Computed values

dititanium carbide (P-3m1) (at the lattice parameters of Zr2C) was studied in r2SCAN, where its mean nearest-neighbour distance equals 2.214 Å and its average distance from the Ti site to its 3 nearest neighbors equals 2.214 Å.
Nb3Ru5Ir4 (Pmmm) was studied in PBEsol, where its Debye temperature from elastic wave velocities equals 462.1 K.
Within HSE06, WRu3CoSi5 (P4mm) is found to have a DOS within ~0.2 eV of EF of 0.380 states/eV per atom.
Within PBEsol, Ca5O4Se (C2/m) is found to have an atomic volume of 16.5 Å^3/atom.
Within AM05, GeSi5 (P-3m1) is found to have an atomic volume of 20.5 Å^3/atom.
Within PBEsol, TiNbNi2Cu2 (P-3m1) is found to have a DOS within ~0.2 eV of EF of 0.971 states/eV per atom.
Within r2SCAN, B2SbAs (Cm) (+1% uniaxial deformation along [100]) is found to have a harmonic mean of the directional hole effective masses of 0.276 mₑ, a strain energy per atom of 1.219 meV atom⁻¹ and a σ (uniaxial, tension positive) of 2.495 GPa.
CrRuFe2P4 (Pm) was studied in PBEsol, where its atomic volume equals 11.7 Å^3/atom.
Y6Ag4AlGa (C2/m) was studied in LDA, where its DOS within ~0.4 eV of EF equals 0.888 states/eV per atom.
Within optB88-vdW, ordered BaPdSe0.5S1.5 (Ima2) (remark: doubtful: it includes the strain energy of another functional's geometry) is found to have an E_f of -1.49 eV per atom.
FrNa2LiCu2P2 (C2/m) (under 3 GPa pressure) was studied in HSE06, where its computed direct band gap equals 1.058 eV and its median optical transition energy E_med equals 3.893 eV.
Within rSCAN, CTe2 (Pbcn) (at 0.5 GPa) is found to have a harmonic mean of the directional hole effective masses of 0.319 mₑ.
C2H5N3O3 (Cc) (under 1 GPa pressure) was studied in r2SCAN+rVV10, where its computed band-gap energy equals 3.43 eV.
Zn2Gd (Fd-3m) was studied in SCAN, where its DOS within ~0.2 eV of EF equals 0.490 states/eV per atom and its highest spin magnetic moment among all atomic sites equals 7.003 μB.
Within mTASK, GdLuO3 (P63/mmc) (at the lattice parameters of GdScO3) is found to have a total magnetic moment per atom of 1.40 μB per atom.
Within BLYP, Sc2PbZrO6 (R3) is found to have a harmonic mean of the directional hole effective masses of 6.830 mₑ.
SrPb2Te3 (P-3m1) was studied in r2SCAN, where its E_f equals -1.00 eV per atom.
Pt5Cu (P4/mmm) was studied in SevenNet-l3i5 (machine-learned potential), where its energy per atom referenced to the Cmmm structure equals -15.74 meV atom⁻¹.
Pb6S2SeTe3 (C2/m) (under biaxial strain of +1.5% in the (001) plane) was studied in PBEsol, where its median optical transition energy E_med equals 2.151 eV, its strain energy per atom equals 2.786 meV atom⁻¹ and its avg. in-plane stress (+ = tension) equals 1.004 GPa.
chalcopyrite silver indium ditelluride (under 4 GPa pressure) was studied in TPSS, where its computed direct band gap equals 0.486 eV. Experiment gives AgInTe2 (I-42d) at ambient pressure a smallest direct gap of 1.12 eV (300 K, absorption).
Sr4Pd2Au (R-3m) was studied in PBEsol, where its atomic volume equals 29.0 Å^3/atom.
caesium bromide (Pm-3m) (at the lattice parameters of TlBr) was studied in GLLB-SC, where its harmonic mean of the directional hole effective masses equals 0.921 mₑ.
Within r2SCAN, Ni2AuCuSn4 (P-31m) is found to have an atomic volume of 18.7 Å^3/atom.
Within r2SCAN, ordered GaSb0.6As0.4 (C2) is found to have an atomic volume of 26.3 Å^3/atom.